N adatom on the Sc-terminated ScSi(010) surface, axes c < a < b, the most weakly bound atom of an adsorbed layer of 5.2 N atoms/nm² (3 per cell), with the others left on the surface, most stable site by rev-vdW-DF2 → ν_min(N) (lowest of 3 modes, fixed host) 309 1/cm, second lowest of the three N normal-mode frequencies in a rigid host 373 1/cm, highest of three vibrational eigenfrequencies with only the N atom free to move 609 1/cm